First-principles data

Calculations on an O atom (bonded to 3 In and 1 Zn; 3.63 Å from the defect) at an O vacancy (charge 0; the missing O was bonded to 3 In and 1 Zn; nearest metals In at 1.7 Å, In at 2.2 Å, Zn at 2.3 Å, In at 2.7 Å and Zn at 3.4 Å) in amorphous In-Zn oxide (In:Zn = 2:1) with r2SCAN meta-GGA (remark: not checked against measurements; a learned potential made the glass; it may ionize in a larger cell; with the core hole its sign may differ) yield an initial-state O 1s binding-energy shift (relative to its element's mean in the defect-free film) of 0.14 eV and an initial-state O 1s binding-energy shift (relative to the same atom without the defect) of -0.20 eV.
With r2SCAN meta-GGA, we obtain for an O atom (bonded to 1 Ga and 2 Zn; to 2 Ga and 2 Zn without the defect; 3.09 Å from the defect) at interstitial H (charge -1; as a hydroxyl; nearest metals Zn at 2.4 Å, Zn at 2.4 Å, Zn at 2.5 Å, Zn at 2.6 Å and Ga at 2.7 Å) in amorphous gallium-zinc oxide (1:1 Ga:Zn) (remark: not checked against measurements; a learned potential made the glass; metals trap two of the electrons; includes a lasting rearrangement of the glass; without the cell's charged background, about 0.2 eV higher per unit of positive charge; with the core hole its sign may differ) an initial-state O 1s binding-energy shift (relative to its element's mean in the defect-free film) of -0.71 eV and an initial-state O 1s binding-energy shift (relative to the same atom without the defect) of -1.14 eV.
With r2SCAN meta-GGA, we obtain for an O atom (bonded to 3 In; 3.68 Å from the defect) at interstitial H (charge +1; as a hydroxyl; nearest metals Zn at 2.4 Å, Zn at 2.5 Å, In at 2.6 Å, Ga at 2.6 Å and Ga at 2.8 Å) in amorphous 4:1:1 indium-gallium-zinc oxide (remark: not checked against measurements; a learned potential made the glass; without the cell's charged background, about 0.2 eV higher per unit of positive charge; with the core hole its sign may differ) an initial-state O 1s binding-energy shift (relative to its element's mean in the defect-free film) of -0.66 eV and an initial-state O 1s binding-energy shift (relative to the same atom without the defect) of 0.15 eV.
With r2SCAN meta-GGA, we obtain for an O atom (bonded to 1 In and 2 Ga; to 2 In and 2 Ga without the defect; 2.46 Å from the defect) at an O vacancy (charge 0; the missing O was bonded to 1 In, 2 Ga and 1 Zn; nearest metals Ga at 1.5 Å, Zn at 1.8 Å, In at 2.3 Å, Ga at 2.8 Å and Zn at 3.1 Å) in amorphous 1:4:1 indium-gallium-zinc oxide (remark: not checked against measurements; a learned potential made the glass; with the core hole its sign may differ) an initial-state O 1s binding-energy shift (relative to its element's mean in the defect-free film) of 0.08 eV and an initial-state O 1s binding-energy shift (relative to the same atom without the defect) of 0.01 eV.